formula, symmetry, functional, result
Mg3Pd3Ga2, Cmcm, r2SCAN, principal EFG component Vzz at the Ga site 3.65 ×10²¹ V/m²; EFG asymmetry parameter η at the Ga site 0.15; Ga NQCC (absolute value) 15.1 MHz; highest zero-field quadrupole resonance frequency of the Ga nuclei 7.58 MHz
ordered Ta0.5Nb2.5Rh, #115, r2SCAN, principal EFG component Vzz at the Ta site 18.5 ×10²¹ V/m²; EFG asymmetry parameter η at the Ta site 0.00; Ta NQCC (absolute value) 1417 MHz; highest zero-field quadrupole resonance frequency of the Ta nuclei 304 MHz; principal EFG component Vzz at the Rh site -0.80 ×10²¹ V/m²; EFG asymmetry parameter η at the Rh site 0.18
Sr2Pd4GeSb3, #115, r2SCAN, principal EFG component Vzz at the Sr site 1.15 ×10²¹ V/m²; EFG asymmetry parameter η at the Sr site 0.46; Sr NQCC (absolute value) 8.46 MHz; highest zero-field quadrupole resonance frequency of the Sr nuclei 1.39 MHz; principal EFG component Vzz at the Ge site -10.3 ×10²¹ V/m²; EFG asymmetry parameter η at the Ge site 0.00
Mg2Pt3Zn, #164, r2SCAN, principal EFG component Vzz at the Mg site 0.03 ×10²¹ V/m²; principal EFG component Vzz at the Zn site -0.35 ×10²¹ V/m²; EFG asymmetry parameter η at the Zn site 0.00; Zn NQCC (absolute value) 1.03 MHz; highest zero-field quadrupole resonance frequency of the Zn nuclei 0.309 MHz
BaSr3Cu8(BO3)8, #16, r²SCAN+U, principal EFG component Vzz at the Ba site -4.68 ×10²¹ V/m²; EFG asymmetry parameter η at the Ba site 0.11; Ba NQCC (absolute value) 26.7 MHz; highest zero-field quadrupole resonance frequency of the Ba nuclei 13.4 MHz
LaRhCuGa2, #129, r2SCAN, principal EFG component Vzz at the La site -2.95 ×10²¹ V/m²; EFG asymmetry parameter η at the La site 0.00; La NQCC (absolute value) 14.7 MHz; highest zero-field quadrupole resonance frequency of the La nuclei 3.15 MHz; principal EFG component Vzz at the Rh site 7.44 ×10²¹ V/m²; EFG asymmetry parameter η at the Rh site 0.00
MgZrTi, #129, r2SCAN, principal EFG component Vzz at the Mg site -1.01 ×10²¹ V/m²; EFG asymmetry parameter η at the Mg site 0.00; Mg NQCC (absolute value) 4.86 MHz; highest zero-field quadrupole resonance frequency of the Mg nuclei 1.46 MHz; principal EFG component Vzz at the Zr site -3.12 ×10²¹ V/m²; EFG asymmetry parameter η at the Zr site 0.00
SrNi3Zn9, #12, r2SCAN, principal EFG component Vzz at the Sr site 5.92 ×10²¹ V/m²; EFG asymmetry parameter η at the Sr site 0.26; Sr NQCC (absolute value) 43.7 MHz; highest zero-field quadrupole resonance frequency of the Sr nuclei 7.23 MHz